Simulation summary

Within r²SCAN+rVV10, triclinic C<sub>24</sub>H<sub>24</sub>MnN<sub>6</sub>O<sub>4</sub> in P-1 is found to have a formation enthalpy of -0.20 eV/atom. Within DFT-r2SCAN, tetragonal SrFeSn<sub>3</sub> in I4mm is found to have a formation enthalpy of -0.19 eV/atom. monoclinic KAmO<sub>4</sub> in C2/c was studied in DFT-r2SCAN, where its formation enthalpy equals -1.94 eV/atom. hexagonal Zr<sub>6</sub>NiSe<sub>2</sub> in P-62m was studied in DFT-r2SCAN, where its formation enthalpy equals -0.80 eV/atom. Within r²SCAN+rVV10, Cu2AsBr5 in #1 is found to have a formation enthalpy of -0.33 eV/atom. Within r²SCAN+U, orthorhombic Cu<sub>2</sub>RhF<sub>6</sub> in Pnnm is found to have a formation enthalpy of -1.69 eV/atom. Within DFT-r2SCAN, tetragonal BaCuZnGe<sub>2</sub> in I-4m2 is found to have a formation enthalpy of -0.39 eV/atom. orthorhombic Hf<sub>3</sub>NbGa<sub>2</sub> in Cmmm was studied in DFT-r2SCAN, where its formation enthalpy equals -0.40 eV/atom. triclinic C<sub>12</sub>H<sub>12</sub>IN<sub>3</sub>O in P-1 was studied in r²SCAN+rVV10, where its formation enthalpy equals -0.07 eV/atom. Within r²SCAN+rVV10, rhombohedral CaPaCl<sub>6</sub> in R-3 is found to have a formation enthalpy of -2.47 eV/atom. triclinic Y<sub>6</sub>TcI<sub>10</sub> in P-1 was studied in r²SCAN+rVV10, where its formation enthalpy equals -1.35 eV/atom. Within DFT-r2SCAN, tetragonal CaZn<sub>6</sub>Ge<sub>2</sub> in P4/mmm is found to have a formation enthalpy of -0.18 eV/atom. Within DFT-r2SCAN, orthorhombic Ho<sub>3</sub>Pd<sub>2</sub>Ga<sub>9</sub> in Immm is found to have a formation enthalpy of -0.71 eV/atom. Within r²SCAN+rVV10, monoclinic CdOH in C2/m is found to have a formation enthalpy of -0.92 eV/atom. monoclinic Co<sub>5</sub>Pd in C2/m was studied in DFT-r2SCAN, where its formation enthalpy equals 0.05 eV/atom. monoclinic Li<sub>3</sub>NpBr<sub>8</sub> in C2/m was studied in r²SCAN+rVV10, where its formation enthalpy equals -1.47 eV/atom. trigonal FeCo in P-3m1 was studied in DFT-r2SCAN, where its formation enthalpy equals -0.17 eV/atom. Pd4Pt4Al in I4/mmm was studied in DFT-r2SCAN, where its formation enthalpy equals -0.32 eV/atom. Within DFT-r2SCAN, orthorhombic TaNb<sub>4</sub>B<sub>6</sub> in Cmmm is found to have a formation enthalpy of -0.83 eV/atom. monoclinic Ti<sub>4</sub>Cu<sub>2</sub>In<sub>5</sub> in P2/m was studied in DFT-r2SCAN, where its formation enthalpy equals -0.20 eV/atom. Within r²SCAN+rVV10, orthorhombic Cs<sub>2</sub>CuCl<sub>4</sub> in Pnma is found to have a formation enthalpy of -1.72 eV/atom. Within DFT-r2SCAN, Y3Ga4Si2 in C2/m is found to have a formation enthalpy of -0.75 eV/atom. Within DFT-r2SCAN, orthorhombic YMg<sub>2</sub>Ru in Cmcm is found to have a formation enthalpy of -0.15 eV/atom. Within DFT-r2SCAN, monoclinic Ca<sub>2</sub>Ag<sub>2</sub>F<sub>7</sub> in C2/m is found to have a formation enthalpy of -2.75 eV/atom. tetragonal Sc<sub>5</sub>Zn<sub>2</sub>Sn in I4/mcm was studied in DFT-r2SCAN, where its formation enthalpy equals -0.45 eV/atom. Within DFT-r2SCAN, orthorhombic Sc<sub>11</sub>Co<sub>4</sub>Ga<sub>9</sub> in Cmmm is found to have a formation enthalpy of -0.58 eV/atom. Within DFT-r2SCAN, orthorhombic TiNb<sub>2</sub>Ge<sub>6</sub> in C222 is found to have a formation enthalpy of -0.36 eV/atom. Within DFT-r2SCAN, cubic Zr<sub>3</sub>Ni<sub>3</sub>As<sub>4</sub> in I-43d is found to have a formation enthalpy of -0.94 eV/atom. FrHgBr2Cl in #123 was studied in r²SCAN+rVV10, where its formation enthalpy equals -1.26 eV/atom. Within DFT-r2SCAN, rhombohedral Ca<sub>2</sub>EuV<sub>2</sub>O<sub>8</sub> in R-3m is found to have a formation enthalpy of -3.08 eV/atom. Cs2UCl7 in C2/c was studied in r²SCAN+U, where its formation enthalpy equals -2.04 eV/atom. Within r²SCAN+rVV10, monoclinic Cs<sub>3</sub>Na<sub>2</sub>Sb<sub>4</sub> in C2/m is found to have a formation enthalpy of -0.58 eV/atom.